Calculated properties

| Formula | Space group | Case | Method | Quadrupole coupling eQVzz/h of ²⁷Al [MHz] | Net spin on the atom (in its Voronoi cell) [electrons] |
|---|---|---|---|---|---|
| alpha-Al2O3 | - | Ru interstitial, charge +1, spin 1/2, about Ci symmetry, nucleus: Al with 6 O at 1.81 to 2.13 Å and 1 Ru at 2.24 Å, 2.24 Å from the atom with the most spin, mean of 2 alike | r2SCAN on HSE06 geometries | -7.59 | -0.003 |
| wurtzite AlN | P63mc | Al-site Ti, charge -1, spin 1, about C3v symmetry, nucleus: Al with 4 N at 1.83 to 1.90 Å, 3.15 Å from the atom with the most spin, mean of 6 alike | DD-PBE0 on HSE06 geometries | -4.28 | 0.009 |